First-principles data

1. Ti2SiGeN4O2 [P1], -0.5% biaxial strain in the (001) plane: PBEsol unit cell dimension a 5.138 Å, cell parameter along the b axis 5.639 Å, cell parameter along the c axis 5.706 Å, crystallographic density Dx 3.209 g cm⁻³, average nearest-neighbor distance ⟨dNN⟩ 1.754 Å, minimum distance from Si to its nearest neighbors 1.648 Å
2. zinc telluride (ZnTe): AM05 calculated band gap Eg 1.3 eV [observed: band gap 2.25 eV (sphalerite, at Γ)]
3. B2 AuZn [Pm-3m], at 10 GPa: PBEsol electronic density of states near the Fermi level (within about 0.2 eV) 0.229 states/eV per atom, average Fermi velocity 14.69 10⁵ m/s, free-carrier plasma energy averaged over all directions 9.722 eV, ρ0λ averaged over transport directions 7.872 10⁻¹⁶ Ω m²
4. GeSiN2O [Cm], +1.5% uniaxial strain along [010]: PBE largest Ge–ligand distance in the first coordination shell 1.862 Å, average transverse strain -0.344 %
5. Bi2FeAlO6 [R3], +2.25% shear strain between [1-100] and [0001]: PBEsol maximum local spin moment 3.949 μ_B, strain energy per atom 0.869 meV/atom, tangential stress 1.069 GPa
6. Ru3Ni2 [P4/mmm]: vdW-DF-cx electronic density of states near the Fermi level (within about 0.2 eV) 1.338 states/eV per atom
7. ScBP2 [Cm]: PBE electronic density of states near the Fermi level (within about 0.4 eV) 0.224 states/eV per atom
8. Li4Fe3CoS8 [R-3m]: LDA (remark: doubtful: it includes the strain energy of another functional's geometry) ΔEf -0.9 eV/atom
9. VTaO4 [P2_1]: MACE-MPA-0 (machine-learned potential) Hill-averaged shear modulus GH 80.86 GPa, E_Hill 212.2 GPa, Poisson's ratio (Voigt–Reuss–Hill average) 0.312, longitudinal sound velocity vl (polycrystalline) 6.222 km/s, aggregate shear-wave velocity VS 3.251 km/s, θD from elastic constants 491.3 K
10. nickel thiophosphate (NiPS3) [C2/m], +2% uniaxial strain along [100]: vdW-DF-cx (remark: not the ground state) net magnetic moment μ 0.3 μ_B/atom
11. Ti3TaSi4 [Pmmm], -3.6% uniaxial strain along [001]: SCAN electronic density of states near the Fermi level (within about 0.2 eV) 0.548 states/eV per atom
12. hcp Cd [P63/mmc]: LDA ρλ along the c-axis 9.213 10⁻¹⁶ Ω m²